Computed values

We ran r2SCAN on orthorhombic Bi1 Ca2 N3 Sr1 (No. 35) (remark: the magnetic order is undecided) and found that its maximum local moment m$_{max}$ is 0.15 Bohr magnetons, its volume magnetization μ$_{0M}$ is 0.01 T and its absolute spin polarisation at the Fermi level is 17 %.

When CaMnO(SeO3) (P212121) is calculated with r²SCAN+U, the maximum local moment m$_{max}$ is 3.99 Bohr magnetons, the volume magnetization μ$_{0M}$ is 0.00 T and the FM stabilisation energy against the most favourable competing order is -37 meV per magnetic atom.